First-principles data

formula & space group & system & theory & remark & result \\
\hline
6H-SiC & P63mc & N substituting for C (site 3 of 3), 1 in 24 & LDA & doubtful & total spin magnetic moment of the cell 0.000 μB; maximum local spin moment 0.000 μB \\
willemite-II Si3N4 & I-43d & B substituting for Si, 1 in 12 & r2SCAN & - & total spin magnetic moment of the cell 1 μB; maximum local spin moment 0.044 μB \\
ordered Mg₀.₄Zn₀.₆S & R3m, rhombohedral & Sb_Mg (site 2 of 2), 1 in 8 & r²SCAN+D4 & - & total spin magnetic moment of the cell 1 μB; maximum local spin moment 0.234 μB \\
SrCaTi2O6 & Cmcm & Fe substituting for Ti, 12.5% Fe & PBEsol & - & total spin magnetic moment of the cell 2 μB; maximum local spin moment 1.654 μB \\
ordered Hg₀.₅Zn₀.₅O & P3m1, trigonal & N_O (4-fold site), 1 in 18 & WC & - & total spin magnetic moment of the cell 1.014 μB; maximum local spin moment 0.179 μB \\
wurtzite InN & P63mc & neutral In vacancy, 36-atom cell & r2SCAN & - & total spin magnetic moment of the cell 3.074 μB; maximum local spin moment 0.639 μB \\
ZrSnS₄ & P3̄m1, trigonal & Cl_S (site 2 of 4), 1 in 24 & PBE+D3(BJ) & doubtful & total spin magnetic moment of the cell 0.229 μB; maximum local spin moment 0.019 μB \\
ordered Na₀.₅Li₀.₅NbO₃ & R3, rhombohedral & neutral Na_Nb (site 2 of 2), 40-atom cell & PBE & - & total spin magnetic moment of the cell 4 μB; maximum local spin moment 0.781 μB \\
BaCoF₄ & Cmc2₁, orthorhombic & neutral Cuᵢ, 24-atom cell & PBE & - & total spin magnetic moment of the cell 11 μB; maximum local spin moment 2.615 μB \\
CaIrO3-type MgGeO₃ & - & neutral V_Mg, 30-atom cell & PBEsol+D3(BJ) & - & total spin magnetic moment of the cell 2 μB; maximum local spin moment 0.364 μB \\
ordered Cd₀.₅Zn₀.₅Te & P4̄m2, tetragonal & Sb_Cd, 1 in 8 & PBEsol & doubtful & total spin magnetic moment of the cell 0.247 μB; maximum local spin moment 0.143 μB \\
Al₂NP & R3m, rhombohedral & neutral P_Al (4-fold site), 28-atom cell & PBE & doubtful & total spin magnetic moment of the cell 0.130 μB; maximum local spin moment 0.003 μB \\
rhombohedral BiAlO₃ & - & Ge_Bi, 1 in 8 & LDA & - & total spin magnetic moment of the cell 1 μB; maximum local spin moment 0.464 μB \\
BaSrTi2O6 & R3m & neutral Ti vacancy (site 2 of 2), 30-atom cell & optB88-vdW & - & total spin magnetic moment of the cell 4 μB; maximum local spin moment 0.802 μB \\
ordered ZnS₀.₅Se₀.₅ & R3m, rhombohedral & neutral Zn_S, 28-atom cell & PBE & - & total spin magnetic moment of the cell 2 μB; maximum local spin moment 0.239 μB \\
In2GaN3 & P3m1 & neutral Ga interstitial, 36-atom cell & PBEsol & doubtful & total spin magnetic moment of the cell 0.005 μB; maximum local spin moment 0.000 μB \\
SiO₂ & C2, monoclinic & As_O (site 5 of 5), 1 in 24 & WC & - & total spin magnetic moment of the cell 1 μB; maximum local spin moment 0.750 μB \\
ordered Sc₀.₈Al₀.₂N & R3̄m, rhombohedral & Hg_Al, 1 in 4 & PBEsol & - & total spin magnetic moment of the cell 0.938 μB; maximum local spin moment 0.125 μB \\
pyrite-type HAlO₂ & - & P_O, 1 in 16 & r2SCAN & - & total spin magnetic moment of the cell 1 μB; maximum local spin moment 0.184 μB \\
HfZrS2TeSe & Pm & Cl substituting for S (site 4 of 4), 1 in 8 & LDA & doubtful & total spin magnetic moment of the cell 0.266 μB; maximum local spin moment 0.062 μB \\
HfZr3O8 & Amm2 & Nb substituting for Zr (site 2 of 2), 1 in 6 & PBE & - & total spin magnetic moment of the cell 0.999 μB; maximum local spin moment 0.734 μB \\
NiO & R-3m & neutral O vacancy, 28-atom cell & PBEsol+U & - & total spin magnetic moment of the cell 0.000 μB; maximum local spin moment 1.644 μB \\
CrFeAl2 & P4/mmm & W substituting for Cr, 1 in 8 & LDA & doubtful & total spin magnetic moment of the cell 1.095 μB \\
SnGe₂N₄ & Pm, monoclinic & neutral V_Ge (site 4 of 4), 28-atom cell & MS2 & - & total spin magnetic moment of the cell 4 μB; maximum local spin moment 0.617 μB \\